Q: What does PBEsol give for tetragonal ZrO2 (P42/nmc) (film constrained in plane to the (001) net of the polar phase, biaxially strained by +1%, in its own energetically favored orientation) (remark: not checked against measurements)?
A: The min(a_pc, b_pc, c_pc) is 5.042 angstrom, the intermediate pseudocubic lattice constant is 5.101 angstrom and the longest pseudocubic lattice constant is 5.309 angstrom.

Q: What does r2SCAN give for O-deficient, Ga-doped monoclinic Hf0.5Zr0.5O2 (P21/c), 18.8% of cation sites holding Ga and 4.69% of O sites empty for charge neutrality (fully relaxed Hf13Zr13Ga6O61 supercell, one special quasi-random structure) (remark: not checked against measurements)?
A: The min(a_pc, b_pc, c_pc) is 5.120 angstrom, the intermediate pseudocubic lattice constant is 5.126 angstrom and the longest pseudocubic lattice constant is 5.304 angstrom.

Q: What does r2SCAN give for t-ZrO2:Ca (P42/nmc) with 3.12% Ca on the cation sublattice and 1.56% charge-compensating V_O on the O sublattice (coherent with the (111) plane of the polar phase at 0% biaxial strain, in its own most stable orientation, one SQS supercell (Zr31CaO63)) (remark: not checked against measurements)?
A: The min(a_pc, b_pc, c_pc) is 5.106 angstrom, the intermediate pseudocubic lattice constant is 5.107 angstrom and the longest pseudocubic lattice constant is 5.223 angstrom.

Task: estimate the r2SCAN+rVV10 result for Ge-doped antipolar orthorhombic Pbca ZrO2 with 6.25% of the cation sites occupied by Ge (coherent with the (111) plane of the polar phase at -2% biaxial strain, in its own most stable orientation, one SQS supercell (Zr30Ge2O64)) (remark: not checked against measurements).
Answer: min(a_pc, b_pc, c_pc) 4.994 angstrom, intermediate pseudocubic lattice constant 5.036 angstrom and longest pseudocubic lattice constant 5.219 angstrom

Q: What does PBEsol give for Mg-substituted polar orthorhombic Hf0.5Zr0.5O2 with Mg on 3.12% of cation sites and 1.56% of the O sites vacant to compensate it (coherent with the (001) plane of the polar phase at -3% biaxial strain, in its own most stable orientation, one SQS supercell (Zr16Hf15MgO63)) (remark: not checked against measurements)?
A: The min(a_pc, b_pc, c_pc) is 4.882 angstrom, the intermediate pseudocubic lattice constant is 5.077 angstrom and the longest pseudocubic lattice constant is 5.295 angstrom.

Task: estimate the r2SCAN result for (Gd, Ge)-codoped ZrO2 in the antipolar Pbca structure (6.25% and 3.12% cation substitution, respectively, with compensating vacancies at 1.56% of O sites) (fully relaxed Zr29Gd2GeO63 supercell, one special quasi-random structure) (remark: not checked against measurements).
Answer: min(a_pc, b_pc, c_pc) 5.073 angstrom, intermediate pseudocubic lattice constant 5.101 angstrom and longest pseudocubic lattice constant 5.278 angstrom

Q: What does r2SCAN+rVV10 give for antipolar orthorhombic Pbca Hf0.5Zr0.5O2 (coherent with the (001) plane of the polar phase at -3% biaxial strain, in its own most stable orientation, one SQS supercell (Hf16Zr16O64)) (remark: not checked against measurements)?
A: The min(a_pc, b_pc, c_pc) is 4.889 angstrom, the intermediate pseudocubic lattice constant is 5.093 angstrom and the longest pseudocubic lattice constant is 5.282 angstrom.

Task: estimate the r2SCAN+rVV10 result for monoclinic (P21/c) ZrO2 with Ba on 6.25% of the cation sites and compensating vacancies on 3.12% of the O sites (clamped to the polar phase's (001) plane at +2% biaxial strain, in its own lowest orientation, one quasi-random Zr30Ba2O62 cell) (remark: not checked against measurements).
Answer: min(a_pc, b_pc, c_pc) 5.157 angstrom, intermediate pseudocubic lattice constant 5.170 angstrom and longest pseudocubic lattice constant 5.422 angstrom

Task: estimate the LDA result for t-ZrO2 (space group P42/nmc) with uncompensated vacancies on 6.25% of the O sublattice (Zr32O60 cell at its equilibrium lattice parameters) (remark: not checked against measurements).
Answer: min(a_pc, b_pc, c_pc) 5.020 angstrom, intermediate pseudocubic lattice constant 5.020 angstrom and longest pseudocubic lattice constant 5.091 angstrom

Task: estimate the r2SCAN+rVV10 result for (Al, Sc)-codoped Hf0.5Zr0.5O2 in the antipolar Pbca structure (6.25% and 6.25% cation substitution, respectively, with compensating vacancies at 3.12% of O sites) (fully relaxed Hf14Zr14Al2Sc2O62 supercell, one special quasi-random structure) (remark: not checked against measurements).
Answer: min(a_pc, b_pc, c_pc) 5.007 angstrom, intermediate pseudocubic lattice constant 5.045 angstrom and longest pseudocubic lattice constant 5.198 angstrom

Q: What does r2SCAN give for Mg-substituted polar orthorhombic HfO2 with Mg on 3.12% of cation sites and 1.56% of the O sites vacant to compensate it (coherent with the (001) plane of the polar phase at +3% biaxial strain, in its own most stable orientation, one SQS supercell (Hf31MgO63)) (remark: not checked against measurements)?
A: The min(a_pc, b_pc, c_pc) is 4.955 angstrom, the intermediate pseudocubic lattice constant is 5.178 angstrom and the longest pseudocubic lattice constant is 5.396 angstrom.

Task: estimate the r2SCAN result for ZrO2:C (6.25 cat%) in the monoclinic P21/c phase (fully relaxed Zr30C2O64 supercell, one special quasi-random structure) (remark: not checked against measurements).
Answer: min(a_pc, b_pc, c_pc) 5.182 angstrom, intermediate pseudocubic lattice constant 5.188 angstrom and longest pseudocubic lattice constant 5.343 angstrom